Calculated properties

Formula & Symmetry & System & Method & Volume [Å³/atom] \\
\hline
Hf4Si2AsS & P-6m2 & - & revTPSS & 19 \\
Fe4CoNi15 & P4/mmm, #123 & -1% uniaxial strain along [110] & PBEsol & 11 \\
CsRbLa2O4 & P-6m2, #187 & -1% uniaxial strain along [1-100] & SevenNet-l3i5 (machine-learned potential) & 21 \\
Pt4CoAl5 & P4/mmm & - & PBEsol & 14 \\